| compound | case | method | remark | activation energy of the vacancy hop relative to that of Ta itself (difference in barriers minus vacancy binding) [eV] |
|---|---|---|---|---|
| Nb_Ta substitutional defect in amorphous Ir45Ta55 | mean over sites | RPBE on r2SCAN geometries | the same calculation in r2SCAN missed its lab check; a learned potential made the glass; only 2 sites gave a value; sites were chosen for an easy hop of the host's atom | -0.12 |
| Au_Ta substitutional defect in amorphous Ni50Ta50 | mean over sites | PBEsol on r2SCAN geometries | the same calculation in r2SCAN missed its lab check; a learned potential made the glass; only 2 sites gave a value; sites were chosen for an easy hop of the host's atom | 0.16 |